With r²SCAN+rVV10, we obtain for a shorted capacitor of polar (Pca21) Hf0.5Zr0.5O2 (001) between Ti-ended TiN(111) electrodes (8 cation planes thick, ordered alloy, rock-salt TiN strained to fit the film, abrupt single-domain model, polarization counted from cubic fluorite, with Ti in place of all the outermost cations at its top interface, at the bottom electrode) (remark: this method missed its lab check; sensitive to spin; electrons in the film probably pin an interface's barrier; includes any change in the interface's bonding) an electron barrier with polarization pointing away from the electrode minus that with it pointing toward the electrode of 0.48 eV.
With LDA on r²SCAN+rVV10 geometries, we obtain for the short-circuited Ag/o-ZrO2/Ag heterostructure (polar Pca2_1 phase, all layers (111)-oriented) (6 cation planes thick, fcc Ag strained to fit the film, abrupt single-domain model, polarization counted from cubic fluorite) (remark: the same calculation in r2SCAN+rVV10 missed its lab check; the electrode is strained by up to 6.2%; includes any change in the interface's bonding) an electron barrier with polarization pointing away from the electrode minus that with it pointing toward the electrode of 0.48 eV.